Computed values

single gas-phase pair of neutral H and La atoms, lowest state identified, atoms colliding head-on, vs. initial relative kinetic energy / scalar-relativistic LDA (remark: not checked against measurements) / distance of closest approach (at 1000 eV) 0.2162 Å / distance of closest approach (at 3000 eV) 0.1159 Å
an isolated pair of neutral Rb and Ba atoms, lowest electronic state found, head-on collision, by centre-of-mass energy / scalar-relativistic MP2 (remark: not checked against measurements) / distance of closest approach (at 1000 eV) 0.703 Å